DFT results

## β-Ga₂O₃, vacancy–vacancy defect pair (Vac_O–Vac_O), O sites: CN = 3 to Ga, d_avg = 1.91 Å, and CN = 3 to Ga, d_avg = 1.87 Å, M = 0 μB (q = +2), 1 μB (q = +1)
r²SCAN results
remark: one charge is never the lowest (negative U); such energies were too low in their lab check
vertical photoionization energy (electron release from charge +1): 1.76 eV

## α-Al₂O₃ [No. 167], Br replacing O, μ_tot(q = +1) = 0 μB, μ_tot(q = 0) = 1 μB
DD-r²SCAN results
remark: one charge is never the lowest (negative U); such values missed their lab check
vertical photoionization energy (electron release from charge 0): 4.32 eV
vertical emission energy if radiative (hole capture at charge 0): 5.83 eV

## baddeleyite-type HfO₂, Cu interstitial defect, μ_tot(q = +1) = 0 μB, μ_tot(q = 0) = 1 μB
HSE06 results
remark: one charge is never the lowest (negative U); such energies were too low in their lab check
vertical photoionization energy (electron release from charge 0): 1.96 eV

## m-ZrO₂, H interstitial defect, spin magnetic moments of 1 and 0 μB in charge states 0 and -1, respectively, metastable in charge state -1
HSE06 results
remark: one charge is never the lowest (negative U); a lower electronic state was found; such energies were too low in their lab check
vertical photoionization energy (electron release from charge -1): 0.72 eV